NaInSeS (space group R3m)
functional: HSE06
calculated band gap: 2.09 eV

CrAsO4 (space group Pnma)
functional: r²SCAN
volume: 11.2 Å³ per atom

CsBa2Ta2O6(BO3) (space group P-421m)
functional: HSE06
calculated least direct gap: 3.86 eV

Ir3In6Te(131) surface (space group Fmm2)
functional: r²SCAN
surface energy: 0.96 J/m²

OsSbSe (space group P21/c)
functional: r2SCAN+rVV10
density: 10.70 g/cm³
energy above competing phases: 99 meV/atom
cohesive energy: 4.85 eV/atom
measured: density = 10.89 g/cm³ (arsenopyrite type, 298 K, X-ray density)

Co4NbNTe4 (space group I4/m)
functional: r²SCAN
density: 7.25 g/cm³
energy above competing phases: 238 meV/atom
cohesive energy: 4.05 eV/atom
states at Fermi level: 0.17 per eV per atom

TiTa3Si2 (space group F222)
functional: r²SCAN
net moment: 0.00 μB per atom

K2NaY2(AsO4)3 (space group I41/acd)
functional: HSE06
volume: 14.4 Å³ per atom

W7S30(001) surface (space group P1), against: water
functional: HSE06, as a correction to r2SCAN+rVV10
ionisation energy by HSE06: 6.01 eV
electron affinity by HSE06: 3.46 eV

TlZr2AsTe2 (space group P-3m1)
functional: r2SCAN+rVV10
energy of formation: -1.01 eV per atom

MnFe3GeTe2 (space group P63/mmc)
functional: r²SCAN
density: 7.12 g/cm³
energy above competing phases: 148 meV/atom
cohesive energy: 3.76 eV/atom
states at Fermi level: 0.41 per eV per atom

Mg31Zn8GeO40 (space group P4/m), interstitial H
functional: r2SCAN, against HSE06's band edges
defect's donor level, below the conduction-band bottom: 1.05 eV
defect's acceptor level, above the valence-band top: 1.87 eV
defect's deepest level, from the nearer band edge: 1.05 eV
formation energy of interstitial H⁺ at the valence-band top: 1.22 eV